DFT results

[r²SCAN] Ni₄Cu₃Ga₂ (P-3m1): interband ε2 (3 eV) = 8.5, interband ε2 (5 eV) = 7.4
[r2SCAN+U] Li3MnO4 (Pmn21): mean Bader basin volume (Li) = 3.0 Å³, mean Bader basin volume (Mn) = 7.5 Å³, mean Bader basin volume (O) = 16.5 Å³
[r²SCAN] Ba₂PdPt₃ (R-3m): theoretical band gap = 0.00 eV
[r2SCAN+rVV10] La8Ge3PTe4 (R-3m): elastic constant (C11) = 107 GPa, elastic constant (C12) = 31.6 GPa, elastic constant (C13) = 44.0 GPa, elastic constant (C33) = 93.0 GPa, elastic constant (C44) = 49.5 GPa, elastic constant (C14) = -19.2 GPa